[GGA-PBEsol] CaSiO3 in No. 63: harmonic mean of the directional hole effective masses = 1.096 m₀, GH = 142.5 GPa, polycrystalline Young's modulus (Hill) = 346.0 GPa, Poisson's ratio (Voigt–Reuss–Hill average) = 0.214, longitudinal wave velocity of the polycrystalline aggregate = 9.727 km/s, transverse wave speed cT in a polycrystalline solid = 5.868 km/s; vs measured: CaSiO3 (wollastonite, P-1): longitudinal speed of sound 7.48 km/s, transverse speed of sound 4.26 km/s
[r²SCAN] BaPb4Te2S3 in No. 44: harmonic mean of the directional hole effective masses = 0.186 m₀